{"formula": "transition state of the gas-phase protolysis TaH2Cp2I + HI → TaHCp2I2 + H2", "case": "on the singlet potential energy surface", "xc": "ωB97X-D3(BJ)", "imaginary frequency ν‡ (absolute value) [cm^-1]": 251, "Σq_Hirshfeld (atoms of reactant 1) [e]": 0.64}
{"formula": "the transition state of the gas-phase reaction MoCp2 + Si(OOH)(OSiH3)3 → MoH(OOSi(OSiH3)3)Cp2", "case": "singlet path; second reactant: a molecular model of a hydroperoxide; surface modeled: silica", "xc": "ωB97X-D3(BJ)", "imaginary frequency ν‡ (absolute value) [cm^-1]": 1197, "Σq_Hirshfeld (atoms of reactant 1) [e]": 0.18}
{"formula": "transition state of the gas-phase silylation MoHCp(CO)3 + SiH4 → MoH(SiH3)(CO)3 + CpH", "case": "on the singlet potential energy surface", "xc": "ωB97X-D3(BJ)", "imaginary frequency ν‡ (absolute value) [cm^-1]": 770, "additional inter-reactant Mo–H bond distance [Å]": 1.75, "MBO of the extra Mo–H bond between the two reactants": 0.50, "additional inter-reactant H–Si bond distance [Å]": 1.84, "MBO of the extra H–Si bond between the two reactants": 0.32, "Σq_Hirshfeld (atoms of reactant 1) [e]": 0.11}
{"formula": "the transition state of the gas-phase protolysis Al(CH3O)2(CH3) + CH3OH → Al(CH3O)3 + CH4", "case": "singlet path", "xc": "ωB97X-D3(BJ)", "imaginary frequency ν‡ (absolute value) [cm^-1]": 1291, "additional inter-reactant Al–H bond distance [Å]": 1.80, "MBO of the extra Al–H bond between the two reactants": 0.14, "Σq_Hirshfeld (atoms of reactant 1) [e]": -0.04}